First-principles data

Task: estimate the r2SCAN+rVV10 result for SnNpLi2Cl8 in P-1.
Answer: 300 K effective density of valence-band states NV 3.7e+19 cm⁻³, valence-band separation Ev1 − Ev2 within the VBM spin channel 0.55 eV and energy spacing ΔE between the α- and β-spin valence-band tops 0.20 eV

Q: What does r2SCAN+U give for Cr2Al4Zn3O12 in C2/m?
A: The 300 K effective density of valence-band states NV is 4.1e+20 cm⁻³, the valence-band separation Ev1 − Ev2 within the VBM spin channel is 0.07 eV and the energy spacing ΔE between the α- and β-spin valence-band tops is 0.06 eV.